Calculated properties

Rb2RuCl5Br (#107); WC; near-Fermi-level density of states (DOS, window half-width ≈ 0.2 eV): 0.672 states/eV per atom; spin polarisation near the Fermi level: -99.97 %; largest single-site spin moment (m_max): 1.411 μ_B
MnPdO4 (C2/m), sheet, 2 layers; r²SCAN (remark: not the ground state); largest single-site spin moment (m_max): 2.711 μ_B
RbKI2O6 (#6), neutral H_i center, 30-atom cell, from the pure elements; GGA-PBEsol; E_f: 2.48 eV
MnRh6CdIn4 (#65); GGA-PBEsol; near-Fermi-level density of states (DOS, window half-width ≈ 0.4 eV): 0.369 states/eV per atom; spin polarisation near the Fermi level: 19.62 %; largest single-site spin moment (m_max): 3.785 μ_B; mixing energy relative to MnRh6In5 and MnRh6Cd5 in the Cmmm structure: -21.99 meV atom⁻¹